When TiSiC₂ (space group R3m) is calculated with PET-OMAD-S (machine-learned potential), the volume is 11.6 Å³/atom. We ran r²SCAN on ordered Sn₀.₂₅Ge₀.₂₅Si₀.₅O₂ (space group C2) (-1.6% uniaxial strain parallel to [100]) and found that its mean electron mass is 0.59 m_e. When SrPbNi₄O₆ (strontium lead nickel oxide) (space group Cmmm) is calculated with GGA-PBE, the volume is 13.8 Å³/atom. We ran GGA-PBE on CrZn₂Te₃ (chromium zinc telluride) (space group Imm2) (under an applied pressure of 6 GPa) and found that its density of states within about 0.2 eV of the Fermi level is 0.356 states/eV per atom, its spin polarisation near the Fermi level is 100 % and its largest spin moment on one atom is 3.535 μB.